Simulation summary

According to HSE12s, a (110) film of NiSe (about 9 Å thick, with Te for the outermost Se) has an electronic DOS in a window of about ±0.2 eV centered on the Fermi energy of 0.572 states/eV per atom.
According to r2SCAN meta-GGA, MoPt<sub>4</sub>(100) surface (I4/m, No. 87) (12.4 Å thick layer) has an electronic DOS in a window of about ±0.2 eV centered on the Fermi energy of 0.717 states/eV per atom.
At the r2SCAN+SOC level, La<sub>3</sub>AgAl<sub>3</sub>Ge<sub>2</sub>(10-10) surface (P-62m, No. 189) (18.9 Å thick layer) shows an electronic DOS in a window of about ±0.2 eV centered on the Fermi energy of 0.434 states/eV per atom.
At the BEEF-vdW level, V<sub>3</sub>B<sub>2</sub>(101) surface (P4/mbm, No. 127) (9.2 Å thick layer) shows an electronic DOS in a window of about ±0.2 eV centered on the Fermi energy of 0.597 states/eV per atom.
According to DFT (PBEsol), Hf<sub>4</sub>InC<sub>2</sub>Sb (P-6m2, No. 187) has an electronic DOS in a window of about ±0.2 eV centered on the Fermi energy of 0.328 states/eV per atom, a G<sub>Hill</sub> of 83.60 GPa, a VRH Young's modulus of 210.6 GPa, a stiffness matrix element C11 of 241.3 GPa, a stiffness matrix element C12 of 100.9 GPa and a stiffness matrix element C13 of 91.70 GPa.
At the HSEsol+SOC level, the (010) surface of HfW3C4 (C2/m) (6.2 Å film) shows an electronic DOS in a window of about ±0.2 eV centered on the Fermi energy of 0.340 states/eV per atom.
According to HSE06 hybrid DFT, Zr<sub>3</sub>Au (P4/mmm, No. 123) has an electronic DOS in a window of about ±0.2 eV centered on the Fermi energy of 0.585 states/eV per atom.
At the r2SCAN meta-GGA level, IrBi2 (C2/m) shows an electronic DOS in a window of about ±0.2 eV centered on the Fermi energy of 0.442 states/eV per atom, a G<sub>Hill</sub> of 14.68 GPa, a VRH Young's modulus of 39.08 GPa, a Hill-averaged Poisson ratio of 0.331, a v<sub>L</sub> (polycrystal) of 2.142 km/s and a S-wave velocity of the polycrystalline material of 1.076 km/s.
According to SOGGA, a slab model of the (10-10) surface of MgY<sub>3</sub>N (~8 Å slab cut parallel to {211} of the cubic parent structure, with Sc occupying the outermost Y sites) has an electronic DOS in a window of about ±0.2 eV centered on the Fermi energy of 1.019 states/eV per atom.
According to HSE06 hybrid DFT, HfFeNiSi<sub>2</sub> (I-4m2, No. 119) has an electronic DOS in a window of about ±0.2 eV centered on the Fermi energy of 0.305 states/eV per atom.
At the r2SCAN+rVV10 level, Sn<sub>3</sub>Ge<sub>5</sub>C<sub>2</sub>(100) surface (Imm2, No. 44) (7.7 Å thick layer) shows an electronic DOS in a window of about ±0.2 eV centered on the Fermi energy of 0.201 states/eV per atom.
At the r2SCAN meta-GGA level, Mo<sub>3</sub>GeSi<sub>5</sub>(010) surface (Imm2, No. 44) (4.8 Å thick layer) shows an electronic DOS in a window of about ±0.2 eV centered on the Fermi energy of 0.848 states/eV per atom.
At the r2SCAN+SOC level, HfZr<sub>2</sub>N(010) surface (Immm, No. 71) (4.4 Å thick layer) shows an electronic DOS in a window of about ±0.2 eV centered on the Fermi energy of 0.590 states/eV per atom.
According to HSE06 hybrid DFT, AgAu<sub>3</sub>Sn(010) surface (C2/c, No. 15) (14.8 Å thick layer) has an electronic DOS in a window of about ±0.2 eV centered on the Fermi energy of 0.232 states/eV per atom.
According to DFT (PBEsol), the (11-20) surface of TaSi2C3 (P3m1) (7.0 Å film) has an electronic DOS in a window of about ±0.2 eV centered on the Fermi energy of 0.374 states/eV per atom.
At the DFT-LDA level, Ti<sub>2</sub>Al(10-10) surface (P6<sub>3</sub>/mmc, No. 194) (3.9 Å thick layer) shows an electronic DOS in a window of about ±0.2 eV centered on the Fermi energy of 2.239 states/eV per atom.
According to optPBE-vdW, an ultrathin sheet of MoReS<sub>3</sub>Se (Cm, No. 8) (number of layers: 2) has an electronic DOS in a window of about ±0.2 eV centered on the Fermi energy of 0.515 states/eV per atom.
According to HSE06 hybrid DFT, AuCu3-type TmIn<sub>3</sub> has an electronic DOS in a window of about ±0.2 eV centered on the Fermi energy of 0.304 states/eV per atom, a spin polarization near the Fermi level of -5.10 % and a maximum site-projected spin moment of 1.089 Bohr magnetons.
According to DFT (PBEsol), Y<sub>2</sub>ScAg(110) surface (P4/mmm, No. 123) (9.9 Å thick layer) has an electronic DOS in a window of about ±0.2 eV centered on the Fermi energy of 1.438 states/eV per atom.
According to DFT (PBEsol), V<sub>3</sub>Mo<sub>2</sub>Ru(110) surface (P4/mmm, No. 123) (8.5 Å thick layer) has an electronic DOS in a window of about ±0.2 eV centered on the Fermi energy of 0.951 states/eV per atom.
According to DFT (PBEsol), WSTe(110) surface (F-43m, No. 216) (9.0 Å thick layer) has an electronic DOS in a window of about ±0.2 eV centered on the Fermi energy of 0.527 states/eV per atom.
According to DFT (PBEsol), TaPt (P4/mmm, No. 123) has an electronic DOS in a window of about ±0.2 eV centered on the Fermi energy of 0.541 states/eV per atom, an average band velocity magnitude at E<sub>F</sub> of 6.565 10⁵ m/s, a G<sub>Hill</sub> of 130.0 GPa, a VRH Young's modulus of 336.4 GPa, a stiffness matrix element C11 of 502.3 GPa and a stiffness matrix element C12 of 108.7 GPa.
At the HSE06 hybrid DFT level, Ba<sub>4</sub>Zn<sub>2</sub>In(10-11) surface (R-3m, No. 166) (4.9 Å thick layer) shows an electronic DOS in a window of about ±0.2 eV centered on the Fermi energy of 1.042 states/eV per atom.
At the r2SCAN meta-GGA level, the (010) surface of Mo2Si3Ge (Amm2) (4.6 Å film) shows an electronic DOS in a window of about ±0.2 eV centered on the Fermi energy of 0.597 states/eV per atom.